Q: What does r²SCAN-D4//ωB97M-V give for the gas-phase reaction BiH2(vinyl) → BiH3 + C2H2 (remark: not checked against measurements; a lower saddle may have been missed)?
A: The activation enthalpy at 298 K (one step) is 260.1 kJ/mol.

Task: estimate the DD-PBE0 on HSE06 geometries result for an oxygen divacancy (V_O–V_O) in baddeleyite (zirconium oxide) (charge -1, spin 1/2, on the O site with 4 Zr at a mean 2.21 Å and the O site with 4 Zr at a mean 2.21 Å, about Ci symmetry, nucleus: Zr with 5 O at 2.06 to 2.26 Å, with the most spin, mean of 2 alike) (remark: hardly checked against measurements for such a metal; the orbital term is left out, and may be large; the isotropic part lacks core polarization).
Answer: axial ⁹¹Zr hyperfine coupling b (A∥ = a + 2b) 7.67 MHz

Q: What does transition-state theory on optB88-vdW//r²SCAN+rVV10 give for MoO2Cl2 adsorbed on a full inhibitor layer of bis(dimethylamino)dimethylsilane (bound by SiMe2(NMe2)2 → SiC4H12N* + C2H6N*; 1.1 per nm²), less one molecule per cell, on clean TiN(100) (1.78 nm² cell, gas at 10 Pa) (remark: not checked against measurements; its electronic state is in doubt; with estimated vibrations)?
A: The log10 of the equilibrium fractional coverage by the intact molecule, ignoring reactions (400 °C) is 0.0.

Task: estimate the optB88-vdW//rev-vdW-DF2 result for bond scission in Mo(NH2)Cl2* to give MoCl2* and NH2* on a β-Mo2N(001) slab terminated by Mo and N atoms (remark: the same calculation in rev-vdW-DF2 missed its lab check).
Answer: activation barrier from the adsorbed reactant 0.70 eV

Task: estimate the r²SCAN+rVV10 result for the removal of one surface atom as Cu(g) on F-adsorbed Cu(111) (θ = 6.1 F/nm², initially adsorbate-free surface) (0.66 nm² cell) (remark: not checked against measurements; an upper bound).
Answer: removal energy (at the easiest site found, with any ligands taken from the surface) 4.62 eV

Q: What does r²SCAN+rVV10//rev-vdW-DF2 give for the dissociation of adsorbed CH3CH2CH2CH3 into adsorbed CH3CH2CH2CH2 and H on Ir(111) (remark: not checked against measurements)?
A: The reaction energy (each species adsorbed separately) is -0.24 eV.

Q: What does r²SCAN-D4//ωB97X-D3(BJ) give for the gas-phase reaction WF6 + SiH(OSiH3)3 → WHF5 + SiF(OSiH3)3 (second reactant: a molecular model of a hydride; surface modeled: silica) (remark: not checked against measurements)?
A: The reaction enthalpy at 298 K is 26.4 kJ/mol.

Q: What does r²SCAN with HSE06 band edges give for Fe substituting for Al in YAl3N4 (Cm, No. 8) (an ordered alloy, on the 2a site with 4 N neighbours at a mean 1.96 Å) (remark: this method missed its lab check)?
A: The lowest stable charge is -1 e.

Q: What does B2GP-PLYP-D3(BJ)//ωB97X-D3(BJ) give for the electron-impact fragmentation of Si(SiH3)Cl gas into the positive ion SiCl⁺ and the negative ion SiH3⁻ (remark: not checked against measurements)?
A: The thermochemical threshold energy at 0 K is 8.41 eV.

Q: What does ωB97M-V/SMD//B3LYP-D4 give for Ga–O bond cleavage by HCl in the gallium silicate cluster model Ga(OH)2(H2O)-OSi(OH)3 in aqueous solution (3 further explicit waters, etchant at 1 mol/L, its parts already together, a path on which the metal first binds the new group) (remark: this method missed its lab check; the metal has fewer neighbors than in many solids, so may react far more easily than its film; the metal may hold too few waters; ωB97M-V's barriers on metals are below measured ones; forms with a further bridge, which can be much lower, were left out)?
A: The Gibbs energy barrier at 25 °C (largest rise from the reactants or any minimum reached first) is 30.2 kJ/mol and the log10 of the Eyring rate per bond in s⁻¹ (25 °C, 1 mol/L of preassociated etchant) is 7.5.

Q: What does transition-state theory on optB88-vdW//r²SCAN+rVV10 give for the reaction Mo(CO)6 → Mo(CO)5* + CO on hydrogen-terminated 4H-SiC(0001) surface with one H bonded to each topmost Si (0.98 nm² cell, gas at 10 Pa) (remark: r2SCAN+rVV10 missed its lab check on sticking probabilities; on the hexagonally stacked one of this polytype's two terraces; the saddle may be that of another motion)?
A: The Arrhenius activation energy of the reaction from the adsorbed state (250 °C) is 1.49 eV, the log10 of the rate constant of the reaction from the adsorbed state in s⁻¹ (250 °C) is -0.5, the log10 of the reverse rate constant in s⁻¹ (250 °C) is 6.9 and the log10 of the reaction probability per collision (250 °C) is -14.0.

Task: estimate the r²SCAN+rVV10//rev-vdW-DF2 result for the conversion of adsorbed H2O and adsorbed chlorine into adsorbed HCl and adsorbed OH on Al/Ir-terminated IrAl(110) (remark: the same calculation in rev-vdW-DF2 missed its lab check; no saddle, and the path may rise further).
Answer: energy of the proposed path's top above the separately adsorbed reactants 0.88 eV

Q: What does r2SCAN meta-GGA give for a Zn atom (bonded to 4 O; 3.87 Å from the defect) at an O vacancy holding one H (charge -1; as H on metal; the missing O was bonded to 1 In and 2 Ga; nearest metals Ga at 1.5 Å, Zn at 1.6 Å, Zn at 2.3 Å, Ga at 2.5 Å and Ga at 3.0 Å) in amorphous InGaZnO4 (remark: such values missed their lab check; a learned potential made the glass; metals trap two of the electrons, and in HSE06 such forms are almost never as stable as charge +1; the sign means little, as η is near 1)?
A: The quadrupole coupling C_Q of ⁶⁷Zn is 19.7 MHz and the field-gradient asymmetry η is 0.96.

Q: What does GGA-PBEsol give for diffusion of the F_O-V_O complex in quartz-type germanium oxide (path: the lowest for long-range travel, charge +1) (remark: not checked against measurements)?
A: The migration barrier is 2.86 eV.

Task: estimate the HSE06 hybrid DFT result for a Si dangling bond (backed by three Si) near the interface of SiO2 on Si(001) (0.8 Å into the Si from interface 2) (remark: one site in one model; one charge is only metastable; this method failed its lab check).
Answer: transition level above valence band of Si (+1/0) -0.12 eV

Q: What does ωB97M-V without VV10//ωB97X-D3(BJ) give for gaseous SiCl2(OMe2) (name: dichloro(dimethyl ether)silicon)?
A: The dipole moment is 5.34 D.

Q: What does ωB97X-D3(BJ) give for the reactant complex of the gas-phase oxidative addition Ir(EtCp) + NH3 → IrH(EtCp)(NH2) (triplet)?
A: The N-H distance (bond that the reaction breaks) is 1.02 Å, the N-H Mayer bond order (bond that the reaction breaks) is 0.96, the Ir-N distance (bond that the reaction forms) is 2.14 Å, the Ir-N Mayer bond order (bond that the reaction forms) is 0.52, the Ir-H distance (bond that the reaction forms) is 2.67 Å and the Ir-H Mayer bond order (bond that the reaction forms) is 0.00.

Q: What does HSE06 hybrid DFT give for Al on Ti's site in rutile TiO2 (P42/mnm) (charge +1, spin 1, about Cs symmetry, nucleus: O with 3 Ti at 1.95 to 1.96 Å, 2.73 Å from the atom with the most spin, mean of 4 alike)?
A: The net p spin on the atom (in its PAW sphere) is 0.018 electrons.

Q: What does r²SCAN+rVV10 give for one H2 molecule in a-Al2O3 (at one cell's bottleneck, in a ring of 5 Al and 5 O atoms, centred 1.77 Å from the nearest atom of the undisturbed glass, closest contact H to O 1.76 Å, at the transition state) (remark: a learned potential made the glass)?
A: The Bader charge of the molecule is -0.08 e, the bond length in the molecule is 0.761 Å, the largest displacement of an atom of the glass is 0.29 Å and the strain energy of the glass is 0.38 eV.

Q: What does ωB97X-D3(BJ) give for gaseous AsH2(NEt2)⁻ (doublet, anion of: (diethylamino)arsine) (remark: the ion is at best metastable)?
A: The As-H distance (center to ligand) is 1.524 Å, the As-N distance is 2.583 Å, the H-As-H angle is 93 degrees, the smallest H-As-N angle is 86 degrees and the largest H-As-N angle is 89 degrees.

Task: estimate the r2SCAN meta-GGA result for a Zn atom (bonded to 4 O; 2.64 Å from the defect) at interstitial H (charge -1; as H on metal; nearest metals Zn at 1.6 Å, Zn at 1.7 Å, Zn at 2.6 Å, Zn at 2.6 Å and Zn at 2.8 Å) in In-Zn-O in the amorphous phase (In:Zn at. ratio 1:3) (remark: not checked against measurements; a learned potential made the glass; usually not the lowest form at this charge; includes a lasting rearrangement of the glass; without the cell's charged background, about 0.2 eV higher per unit of positive charge; with the core hole its sign may differ).
Answer: initial-state Zn 1s binding-energy shift (relative to its element's mean in the defect-free film) 0.14 eV and initial-state Zn 1s binding-energy shift (relative to the same atom without the defect) 0.05 eV

Task: estimate the scalar-relativistic LDA result for an isolated system of one neutral boron atom and one neutral palladium atom (lowest electronic state found, relative to the separate atoms) (remark: not checked against measurements).
Answer: interaction energy (0.4 Å apart) 897.6 eV, interaction energy (0.45 Å apart) 649.5 eV, interaction energy (0.5 Å apart) 482.3 eV, interaction energy (0.6 Å apart) 278.4 eV, interaction energy (0.7 Å apart) 161.1 eV and interaction energy (0.8 Å apart) 90.10 eV

Task: estimate the ωB97M-V with measured sublimation enthalpies result for the reaction Rh(C2H4)2(acac)(g) + 5/2 H2(g) → Rh(s) + 2 C2H4(g) + 2 CO(g) + 3 CH4(g) (acac: acetylacetonate) (remark: this method missed its lab check).
Answer: reaction enthalpy at 298 K -1.26 eV

Task: estimate the rev-vdW-DF2//r²SCAN+rVV10 result for the reaction Zr* + 4 F* + 2 SiCl4(g) → Zr vacancy + ZrF2Cl2(g) + 2 SiFCl3(g) at a top Zr atom (originally bonded to 6 F) on β-ZrF4(-111) (1.80 nm² cell) (remark: r2SCAN+rVV10 missed its lab check on which materials etch).
Answer: overall reaction energy per atom removed 1.52 eV

Task: estimate the PBE0-D3(BJ) result for gaseous InCl2I.
Answer: dipole moment 1.28 D, HOMO energy -8.32 eV, calculated HOMO-LUMO gap 5.38 eV, zero-point energy 7.2 kJ/mol, standard entropy at 298 K 362 J/(mol K) and harmonic wavenumber of the strongest infrared band 387 cm-1

Q: What does rev-vdW-DF2 give for the band of the antisymmetric deformation of CH3 bonded to C (mixed with the scissor of CH2 bonded to C and N; 5 modes per cell) at the reacting site after the step Ge-H* + Hf(NEtMe)4 → Ge-Hf(NEtMe)3* + HNEtMe on H-passivated Ge(100)-2×1 surface made up of H–Ge–Ge–H dimers (1.3 nm² cell) (remark: the product may have lower forms)?
A: The harmonic wavenumber (intensity-weighted mean) is 1432 cm-1.

Q: What does dielectric-dependent range-separated hybrid r²SCAN give for Y on Mo's site beside a vacancy of S in free-standing monolayer 2H-MoS2 (remark: such values missed their lab check)?
A: The transition level above valence band (+1/0) is 0.40 eV, the transition level below conduction band (+1/0) is 2.36 eV, the transition level relative to the vacuum level (+1/0) is -6.26 eV, the transition level above valence band (0/-1) is 1.32 eV, the transition level below conduction band (0/-1) is 1.44 eV and the transition level relative to the vacuum level (0/-1) is -5.34 eV.

Task: estimate the PBEsol + non-self-consistent spin-orbit coupling on rescaled r²SCAN geometries result for a free-standing 0.66 nm thick (100) film of Ta (tantalum metal) (Im-3m, No. 229) (4 atomic layers, 300 K, current along [011]) (remark: not checked against measurements).
Answer: ballistic conductance per width 7.33 G₀/nm, ballistic conductance per cross-sectional area 0.866 ×10¹⁵ S/m², ratio to the bulk's ballistic conductance per area 0.480 and ratio to the bulk's conductivity (at the same constant relaxation time) 0.240

Task: estimate the PW6B95-D3(BJ)//ωB97X-D3(BJ) result for the exchange reaction SnCl4(g) + Si2H6(g) → SnHCl3(g) + SiH3SiH2Cl(g) (remark: not checked against measurements).
Answer: activation enthalpy at 298 K (from separated reactants, singlet path) 116.6 kJ/mol

Task: estimate the harmonic transition-state theory on optB88-vdW//rev-vdW-DF2 result for Ru(acac)3* + O* → Ru(CH3C(O)CHC(CH2)O)(acac)2* + OH* on Ru(10-15) (acac: acetylacetonate) (remark: the same calculation in rev-vdW-DF2 missed its lab check on barriers).
Answer: log10 of the forward rate constant in s⁻¹ (200 °C, per site at unit coverages) -1.5, log10 of the forward rate constant in s⁻¹ (300 °C, per site at unit coverages) 0.7, log10 of the forward rate constant in s⁻¹ (400 °C, per site at unit coverages) 2.2 and log10 of the backward rate constant in s⁻¹ (300 °C, per site at unit coverages) -2.4

Task: estimate the ωB97M-V/SMD//B3LYP-D4 with 12 explicit outer waters result for the aqueous half-reaction [Cu(C3H4N2)2(H2O)3]²⁺ + e⁻ ⇌ [Cu(C3H4N2)2]⁺ + 3 H2O (ligand, in any protonation state: imidazole) (remark: the method's mean absolute error on like measurements is 0.19 V).
Answer: standard reduction potential vs SHE 0.25 V

Q: What does PBEsol on HSE06 geometries give for Al on Si's site in β-Si3N4 (P63/m) (charge 0, spin 1/2, about Cs symmetry, nucleus: Si with 4 N at 1.72 to 1.74 Å, 4.31 Å from the atom with the most spin, mean of 2 alike)?
A: The net spin on the atom (in its Voronoi cell) is -0.001 electrons.